Simulation summary

At the PBEsol level, a single Mo adatom on Cu(111) with a quarter monolayer of N (remark: the same calculation in r2SCAN+rVV10 missed its lab check on metal adatoms; the adatom is metastable, as it's lower once it enters or rearranges the surface; the added element's arrangement is assumed) shows an E_ads (vs. isolated atom, negative = bound) of -9.071 eV.
At the PBEsol level, an isolated Ru adatom on a pseudomorphic Mo monolayer on W(110) (remark: the same calculation in r2SCAN+rVV10 missed its lab check on metal adatoms; the added element's arrangement is assumed) shows an E_ads (vs. isolated atom, negative = bound) of -7.194 eV.
At the r2SCAN+rVV10 level, one Ru adatom on Ru(0001) with substitutional Sb at x = 0.25 in the first atomic layer (remark: this method missed its lab check on metal adatoms; functionals disagree on its spin; the slab's magnetism may be an artefact; the added element's arrangement is assumed) shows an E_ads (vs. isolated atom, negative = bound) of -4.408 eV.